Crystal & Space group & Theory & Remark & Result \\
\hline
SrCoAl6 & P4/mmm & WC & - & density of states within about 0.2 eV of the Fermi level 0.416 states/eV per atom \\
SrMg5Bi4 & P-3m1 & PET-OMat-S+D3(BJ) (machine-learned potential) & without LO-TO splitting & highest zone-center phonon 234 cm-1 \\
RbHSe & P-1 & AFQMC & - & cohesive energy 2.768 eV/atom \\
MgZn4S5 & R3m & PBEsol & - & elastic Debye temperature 346.3 K \\